| Formula | Symmetry | System | Functional | Remark | Result |
|---|---|---|---|---|---|
| Ca2Al3 | Immm | - | DFT-PBEsol | - | longitudinal sound velocity vl (polycrystalline) 6.286 km s⁻¹; aggregate shear-wave velocity VS 3.657 km s⁻¹; Debye temperature ΘD from the average sound velocity 418.8 K |
| SnCu₄Ni | F-43m, cubic | - | HSEsol | without LO-TO splitting | highest phonon wavenumber at q = 0 (without LO–TO splitting) 364 cm⁻¹ |
| Na₂RbSbO₄ | I-42m, tetragonal | - | r²SCAN+D3(BJ) | - | volume per atom 16.6 Å^3/atom |
| YScN₂ | Cmmm, orthorhombic | on the lattice of ScInN2 | DFT-PBEsol | - | mean nearest-neighbor separation 2.228 Å; average Y-site bond length (6 nearest neighbors) 2.305 Å |